{"compound": "Cl substituting for Al at the coincidence interface of NiAl(110) with bcc Ta(110)", "system": "most stable site, one solute atom per 0.70 nm², matched at 2:3 surface cells, rotated by 0°, Ta strained by 0.1% and 0.1%", "method": "DFT-r2SCAN", "remark": "an idealized interface, with no sites tried inside the Ta", "smallest Cl-Ta spacing around the Cl solute [Å]": 2.40, "smallest Cl-Ni spacing around the Cl solute [Å]": 2.46, "smallest Cl-Al spacing around the Cl solute [Å]": 2.86, "atoms-in-molecules (AIM) charge of the Cl solute atom [e]": -0.81, "volume of the Voronoi polyhedron around the Cl solute [Å3]": 14.9}